First-principles data

Q: What does r2SCAN+rVV10 with spin–orbit coupling give for Re-for-Zr substitution in a freestanding 1T-phase ZrS2 monolayer (remark: such values missed their lab check)?
A: The (+2/+1) defect level above the top of the valence band is -0.24 eV, the (+2/+1) defect level below the bottom of the conduction band is 1.74 eV, the vacuum-referenced (+2/+1) charge transition level is -7.00 eV, the (+1/0) defect level above the top of the valence band is 0.09 eV, the donor ionization energy (+1/0) is 1.41 eV and the vacuum-referenced (+1/0) charge transition level is -6.67 eV.

Task: estimate the HISS result for a defect pair of arsenic at a substitutional site and carbon at an interstitial site in silicon (net spin 0 μB at charge +1 and 1 μB at charge 0, in a metastable form at charge 0) (remark: this method missed its lab check).
Answer: (+1/0) defect level above the top of the valence band 0.97 eV and donor ionization energy (+1/0) 0.45 eV

In experiments on Ga2O3 (β, C2/m), the defect level below the conduction band is 0.8 eV (single crystal, for Fe, acceptor, Fe on Ga site, E2 electron trap, approximate) and the defect level below the conduction band is 860 meV (for Fe, deep acceptor, temperature-dependent Hall effect).
Q: What does r2SCAN with HSE06 band edges give for iron replacing gallium in α-gallium oxide (R-3c) (remark: less sure for a partly filled d or f shell; the host's gap may be too narrow; this method missed its lab check)?
A: The acceptor ionization energy (0/−1) is 4.19 eV and the (0/−1) defect level below the bottom of the conduction band is 0.45 eV.

Q: What does r²SCAN give for a-InGaZnO (In:Ga:Zn = 3:2:1) with one O atom replaced by N (at an O site originally bonded to Ga at 1.87 Å, Zn at 2.04 Å, Zn at 2.09 Å, In at 2.10 Å) (remark: a learned potential made the glass; not checked against measurements, and a related check on crystals missed; one site in one model; includes a lasting rearrangement of the glass)?
A: The (+1/−1) defect level above the top of the valence band is 0.51 eV.

Task: estimate the r²SCAN result for hydrogen at an interstitial site in α-calcium fluoride (in its lowest form at each charge) (remark: not checked against measurements).
Answer: (+1/−1) defect level above the top of the valence band 4.86 eV, pressure coefficient of ε(+1/-1) − EV 5 meV/GPa and pressure dependence of the (+1/-1) level depth below EC, d(EC − ET)/dP 63 meV/GPa

Task: estimate the r²SCAN result for copper interstitial in amorphous Si2N2O (mean over cells' lowest sites) (remark: not checked against measurements; a learned potential made the glass; the guest binds to a flaw of the glass in some cells).
Answer: (+1/−1) defect level above the top of the valence band 1.96 eV

Q: What does DD-RSH-CAM give for carbon replacing scandium in ordered Sc0.125Al0.875N (Cm) (an ordered alloy) (remark: a charge may not be stable; this method missed its lab check)?
A: The (+1/0) defect level above the top of the valence band is 4.75 eV, the donor ionization energy (+1/0) is 1.27 eV, the acceptor ionization energy (0/−1) is 4.80 eV and the (0/−1) defect level below the bottom of the conduction band is 1.21 eV.

Q: What does HSE06 + a hydrogenic model with r2SCAN's band mass give for indium replacing cadmium in wurtzite cadmium selenide (P63mc) (remark: spin-orbit coupling matters here, and is left out; this method missed its lab check)?
A: The (+1/0) defect level above the top of the valence band is 1.57 eV and the donor ionization energy (+1/0) is 0.02 eV.

Q: What does DD-RSH-CAM give for indium at a substitutional site in diamond (carbon) (remark: not converged with the cell's size; this method missed its lab check)?
A: The (+1/0) defect level above the top of the valence band is 0.94 eV, the donor ionization energy (+1/0) is 4.62 eV, the acceptor ionization energy (0/−1) is 1.79 eV and the (0/−1) defect level below the bottom of the conduction band is 3.77 eV.

Task: estimate the r²SCAN result for C on N's site in BN (F-43m) (in its lowest form at each charge) (remark: not checked against measurements).
Answer: acceptor ionization energy (0/−1) 0.57 eV, pressure coefficient of ε(0/-1) − EV 0 meV/GPa and pressure dependence of the (0/-1) level depth below EC, d(EC − ET)/dP 3 meV/GPa

Q: What does r2SCAN+rVV10 give for free-standing 2H-WS2 monolayer with Y at the S site (remark: such values missed their lab check)?
A: The (+1/0) defect level above the top of the valence band is 0.46 eV, the donor ionization energy (+1/0) is 1.52 eV, the vacuum-referenced (+1/0) charge transition level is -5.50 eV, the acceptor ionization energy (0/−1) is 1.61 eV, the (0/−1) defect level below the bottom of the conduction band is 0.36 eV and the vacuum-referenced (0/-1) charge transition level is -4.34 eV.

Q: What does DD-RSH-CAM give for potassium replacing tantalum in B-tantalum pentoxide?
A: The (+1/−1) defect level above the top of the valence band is 2.33 eV and the (+1/−1) defect level below the bottom of the conduction band is 3.32 eV.

Q: What does DD-RSH-CAM give for titanium at an interstitial site in beta-silicon nitride (P63/m) (remark: a lower state may be missing; less sure for a partly filled d or f shell; this method missed its lab check)?
A: The (+2/+1) defect level above the top of the valence band is 3.71 eV, the (+2/+1) defect level below the bottom of the conduction band is 3.17 eV, the (+1/0) defect level above the top of the valence band is 6.02 eV and the donor ionization energy (+1/0) is 0.86 eV.

Q: What does r2SCAN+rVV10 give for F on Se's site in free-standing monolayer 1T-SnSe2 (remark: a shallow level, mostly set by the cell's size; depends on the cell's size; such values missed their lab check)?
A: The (+1/0) defect level above the top of the valence band is 0.76 eV, the donor ionization energy (+1/0) is 0.34 eV and the vacuum-referenced (+1/0) charge transition level is -5.57 eV.

Q: What does HSE give for a defect pair of a silicon vacancy and a silicon vacancy in 4H-silicon carbide (on the quasi-cubic site of Si and the quasi-cubic site of Si, net spin 3 μB at charge -1 and 4 μB at charge -2) (remark: the same atoms are lower as another defect; the spin is unsure; the pair isn't bound at some charges)?
A: The (−1/−2) defect level above the top of the valence band is 1.77 eV and the (−1/−2) defect level below the bottom of the conduction band is 1.37 eV.

Task: estimate the HISS result for N on O's site in InGaZnO4 (P2/m) (with its cations ordered, on the O site with 3 In + 1 Zn neighbours at a mean 2.12 Å, net spin 0 μB at charge +5 and 1 μB at charge +4) (remark: it has rearranged away from the named sites; an unsure charge correction; this method missed its lab check).
Answer: (+5/+4) defect level above the top of the valence band 0.65 eV and (+5/+4) defect level below the bottom of the conduction band 3.39 eV

Task: estimate the dielectric-dependent range-separated hybrid r2SCAN result for H interstitial inside the layer of free-standing monolayer 2H-MoTe2 (remark: such values missed their lab check).
Answer: (+1/0) defect level above the top of the valence band 1.09 eV, donor ionization energy (+1/0) 0.81 eV and vacuum-referenced (+1/0) charge transition level -4.31 eV

Task: estimate the r2SCAN+rVV10 with HSE06 band edges result for carbon at an interstitial site in alpha-germanium selenide (remark: a lower state may be missing; a charge may not be stable).
Answer: (−1/−2) defect level above the top of the valence band 0.53 eV and (−1/−2) defect level below the bottom of the conduction band 0.83 eV

Task: estimate the r2SCAN with HSE06 band edges result for nitrogen at an interstitial site in zinc oxide (remark: a lower state may be missing; the host's gap may be too narrow).
Answer: (+1/0) defect level above the top of the valence band 1.96 eV and donor ionization energy (+1/0) 0.58 eV

Q: What does r²SCAN give for carbon replacing oxygen in baddeleyite-type hafnium oxide (on the O site with 3 Hf neighbours at a mean 2.08 Å, net spin 1 μB at charge +1 and 0 μB at charge 0, in a metastable form at charge 0) (remark: it has rearranged away from the named sites; one charge is never the lowest (negative U); this method missed its lab check)?
A: The (+1/0) defect level above the top of the valence band is 2.64 eV and the donor ionization energy (+1/0) is 1.95 eV.

Task: estimate the HSE result for tin replacing arsenic in aluminum arsenide (remark: not checked against measurements).
Answer: (+1/0) defect level above the top of the valence band 0.30 eV, donor ionization energy (+1/0) 1.79 eV, acceptor ionization energy (0/−1) 0.82 eV and (0/−1) defect level below the bottom of the conduction band 1.27 eV

Task: estimate the r2SCAN with HSE06 band edges result for arsenic replacing oxygen in α-beryllium oxide (remark: the host's gap may be too narrow; this method missed its lab check).
Answer: (+2/+1) defect level above the top of the valence band 3.04 eV, (+2/+1) defect level below the bottom of the conduction band 6.53 eV, (+1/0) defect level above the top of the valence band 3.82 eV, donor ionization energy (+1/0) 5.74 eV, acceptor ionization energy (0/−1) 4.82 eV and (0/−1) defect level below the bottom of the conduction band 4.74 eV

Q: What does HSE give for S on Pt's site in free-standing monolayer 1T-PtS2 (remark: a charge is only barely stable; such values missed their lab check)?
A: The acceptor ionization energy (0/−1) is 2.66 eV, the (0/−1) defect level below the bottom of the conduction band is 0.03 eV and the vacuum-referenced (0/-1) charge transition level is -4.36 eV.

Q: What does r²SCAN give for a-InGaZnO (In:Ga:Zn = 1:4:1) with one O atom replaced by N (at an O site originally bonded to Ga at 1.82 Å, Zn at 1.96 Å, In at 2.08 Å) (remark: a learned potential made the glass; not checked against measurements, and a related check on crystals missed; one site in one model)?
A: The (+1/−1) defect level above the top of the valence band is 0.70 eV.